r²SCAN+D4 predicts that Si2H6Te (P-1) has a lattice energy of 50.6 kJ/mol.
PBE+D3 predicts that antimony(V) chloride (SbCl5) (#194) has a lattice energy of 60.8 kJ/mol.